When tetragonal FeCoPd6 [P4/mmm] is calculated with HSE06, the density of states within about 0.2 eV of the Fermi level is 0.457 states/eV per atom, the spin polarisation near the Fermi level is -55.15 % and the largest spin moment on one atom is 3.813 μB.